First-principles data

rock-salt silver(I) chloride(001) (Fm-3m), 5.4 Å film; WC (remark: doubtful: it includes the strain energy of another functional's geometry); surface energy 0.20 J/m2
L21 InCu2Sc(110), 6.7 Å film; GGA-PBEsol; surface energy 1.50 J/m2
barium thorium telluride (BaThTe4) (C2/m), (110)-oriented surface, 17.1 Å film; MACE-MPA-0 (machine-learned potential); surface energy 0.43 J/m2
intermetallic CoPdNi(11-20) (P3m1), 5.3 Å film; EAM (force field); surface energy 1.88 J/m2
alpha-gallia(0001) (R-3c), 9.0 Å film; GGA-PBEsol; surface energy 1.10 J/m2
ilmenite-type sodium bismuthate(V), (11-20)-oriented surface, 11.2 Å film; SevenNet-0 (machine-learned potential); surface energy 0.81 J/m2
barium platinum silicide (BaPtSi3) (I4mm), (100)-oriented surface, 4.4 Å film; WC (remark: doubtful: it includes the strain energy of another functional's geometry); surface energy 1.06 J/m2
tantalum niobium phosphide (TaNbP2) (Imm2), (100)-oriented surface, 6.6 Å film; PET-OMat-S+D3(BJ) (machine-learned potential); surface energy 3.29 J/m2
Pb5Se3Te2(110) (C2/m), 8.3 Å film; GGA-PBEsol; surface energy 0.42 J/m2
sinoite (disilicon dinitride oxide), (110)-oriented surface, 9.4 Å film; MACE-MPA-0 (machine-learned potential); surface energy 1.80 J/m2
magnesium metagermanate(001) (C2/m), 11.5 Å film; GGA-PBE; surface energy 1.21 J/m2
intermetallic Fe2Pt3Ni(001) (P2/m), 19.8 Å film; GGA-PBE; surface energy 1.79 J/m2
HgZnSSe(11-20) (P3m1), 8.3 Å film; GGA-PBE; surface energy 0.18 J/m2
intermetallic NiCu2Al(110) (F-43m), 8.1 Å film; SevenNet-0 (machine-learned potential); surface energy 1.37 J/m2
akimotoite (magnesium metasilicate) (R-3), (11-20)-oriented surface, 4.7 Å film; PBE+D3 (remark: doubtful: it includes the strain energy of another functional's geometry); surface energy 1.68 J/m2
B20 ruthenium monosilicide(001), 7.0 Å film; GGA-PBE; surface energy 2.24 J/m2
rutile SnO2 (P42/mnm), (001) surface, 8.1 Å film; GGA-PBE; surface energy 1.86 J/m2
iron nickel boride (FeNiB2) (Pmn21), (010)-oriented surface, 10.4 Å film; GGA-PBEsol (remark: doubtful: it includes the strain energy of another functional's geometry); surface energy 2.85 J/m2
tungsten molybdenum silicide (WMoSi4) (C2/m), (100)-oriented surface, 4.1 Å film; RPBE (remark: doubtful: it includes the strain energy of another functional's geometry); surface energy 2.17 J/m2
zirconium titanium niobium nitride (Zr2TiNbN4) (C2/m), (010)-oriented surface, 6.3 Å film; r2SCAN meta-GGA (remark: doubtful: it includes the strain energy of another functional's geometry); surface energy 2.69 J/m2
InGaNSb (R3m), (11-20) surface, 5.8 Å film; PET-MAD-S 1.6 (machine-learned potential); surface energy 0.48 J/m2
vanadium tantalum carbide (VTaC2) (R-3m), (10-10)-oriented surface, 4.4 Å film; r2SCAN meta-GGA; surface energy 3.69 J/m2
L10 MnGa (P4/mmm), (110) surface, 7.7 Å film; AM05 (remark: doubtful: it includes the strain energy of another functional's geometry); surface energy 1.85 J/m2
Bi3SbSeTe5 (Cm), (010) surface, 8.6 Å film; PBEsol+D3 (remark: doubtful: it includes the strain energy of another functional's geometry); surface energy 0.65 J/m2